According to r2SCAN+rVV10, the reaction N-H* + Ti(NMe2)4 → N-Ti(NMe2)3* + HNMe2 (first ligand exchange) on Si(100)-(2×1), with one NH2 and one H on each dimer, and every NH2 on the same side of the row (1.18 nm² cell) has a change in zero-point energy from the adsorbed initial state to the transition state of -0.13 eV, a ΔE_ZPE of the TS, referenced to infinitely separated reactants of -0.11 eV, a ΔZPE_ads (pre-reaction state) of 0.02 eV and a ΔE_ZPE of reaction, separated products minus separated reactants of 0.03 eV.

According to r²SCAN, an H atom (of a hydroxyl; nearest O at 0.976 and 2.27 Å; its O has Zn at 2.01 Å (which has 4 O), Zn at 2.14 Å (4 O), In at 2.49 Å (6 O)) at interstitial H (charge +1; as a hydroxyl; nearest metals Zn at 2.4 Å, Zn at 2.4 Å, Zn at 2.6 Å, Zn at 2.6 Å and In at 2.7 Å) in a-InZnO (In:Zn = 1:5) (remark: such values missed their lab check, which had only other elements; a learned potential made the glass) has a ²H quadrupolar coupling constant (C_Q) of 0.272 MHz and an asymmetry parameter of the nuclear quadrupole interaction of 0.02.